Q: What does isotropic Eliashberg theory in PBEsol give for TiSiS [I4/mmm]?
A: The superconducting temperature by isotropic Eliashberg theory is 0.0 K.

Task: estimate the isotropic Eliashberg theory in PBEsol result for tetragonal TiTe (titanium telluride) [P4/nmm, tetragonal].
Answer: superconducting temperature by isotropic Eliashberg theory 0.0 K